Simulation summary

Compound; Space group; Method; Remark; Highest zone-center phonon frequency [cm⁻¹]
tetragonal tungsten(VI) oxide; P4/ncc, No. 130; PET-OMAD-S (machine-learned potential); without LO-TO splitting; 1045